When tricarbonyl(trimethylenemethane)ruthenium adsorbed on a full inhibitor layer of (dimethylamino)trimethylsilane (bound by SiMe3(NMe2) + H* → SiC3H9* + C2H7N; 2.7 per nm²) on amorphous Al$_2$O$_3$ surface with an OH density of 7.2 nm⁻² (1.11 nm² of surface per supercell) is calculated with transition-state theory on HSE06-D3(BJ)//r²SCAN+rVV10 (remark: not checked against measurements; one patch of a glass that a learned potential made; the slab has a lower form; with estimated vibrations), the Arrhenius E$_{des}$ for intact molecular desorption at 250 °C is 0.59 eV, the log10(k$_{des}$/s⁻¹) for molecular desorption at 150 °C is 10.5, the log10(k$_{des}$/s⁻¹) for molecular desorption at 250 °C is 11.9 and the log10(k$_{des}$/s⁻¹) for molecular desorption at 350 °C is 12.8. When CF3COOH adsorbed on clean W(110) (1.13 nm² of surface per supercell) is calculated with transition-state theory on rev-vdW-DF2//r²SCAN+rVV10 (remark: this method missed its lab check on desorption), the Arrhenius E$_{des}$ for intact molecular desorption at 250 °C is 2.11 eV, the log10(k$_{des}$/s⁻¹) for molecular desorption at 150 °C is -6.4, the log10(k$_{des}$/s⁻¹) for molecular desorption at 250 °C is -1.6, the log10(k$_{des}$/s⁻¹) for molecular desorption at 350 °C is 1.7 and the log10(k$_{des}$/s⁻¹) for molecular desorption at 450 °C is 4.0. We ran transition-state theory on optB88-vdW//r²SCAN+rVV10 on TaCl5 adsorbed on a full inhibitor layer of aniline (bound by aniline → C6H6N* + ½ H2; 2.6 per nm²), less one molecule per cell, on clean Mo(110) (1.54 nm² of surface per supercell) (remark: not checked against measurements; with estimated vibrations) and found that its Arrhenius E$_{des}$ for intact molecular desorption at 400 °C is 3.29 eV, its log10(k$_{des}$/s⁻¹) for molecular desorption at 250 °C is -14.1, its log10(k$_{des}$/s⁻¹) for molecular desorption at 400 °C is -7.0 and its log10(k$_{des}$/s⁻¹) for molecular desorption at 550 °C is -2.5. When HfCl4 adsorbed on a full inhibitor layer of tris(dimethylamino)(methyl)silane (bound by SiMe(NMe2)3 + H* → SiC5H15N2* + C2H7N; 1.4 per nm²) on amorphous SiO$_2$ surface with an OH density of 4.1 nm⁻² (1.45 nm² of surface per supercell) is calculated with transition-state theory on HSE06-D3(BJ)//r²SCAN+rVV10 (remark: not checked against measurements; one patch of a glass that a learned potential made; the slab has a lower form; with estimated vibrations), the Arrhenius E$_{des}$ for intact molecular desorption at 250 °C is 0.84 eV, the log10(k$_{des}$/s⁻¹) for molecular desorption at 150 °C is 7.2, the log10(k$_{des}$/s⁻¹) for molecular desorption at 250 °C is 9.2 and the log10(k$_{des}$/s⁻¹) for molecular desorption at 350 °C is 10.4.